First-principles data

Crystal, Symmetry, Case, Method, Work function [eV]
LiZr2Co4Pd2In3, Immm, (011) surface, DFT (r2SCAN), 4.0
Ti4BN2(023), Cmcm, -, DFT (r2SCAN), 3.6
NaLiHgGe(100), Pnma, -, DFT (r2SCAN), 1.9
NaNi4O8(100), C2/m, -, DFT (r2SCAN), 6.0
Fe13Si2, P-1, (221) surface, DFT (r2SCAN), 4.7
Mn4Ir3Al(112), I-4m2, -, DFT (r2SCAN), 4.3
CaScO2(10-17), R-3m, -, DFT (r2SCAN), 2.8
Nb3Zn(310), Pm-3n, -, DFT (r2SCAN), 4.0
V2Mn2C3(10-14), R-3m, -, DFT (PBEsol), 4.2
LuCr2Zn4(101), I4/mmm, -, DFT (r2SCAN), 3.7
Ti2GaB2(11-20), P-6m2, -, DFT (r2SCAN), 3.7
BaYCu2O5(101), P4/mmm, -, DFT (r2SCAN), 3.9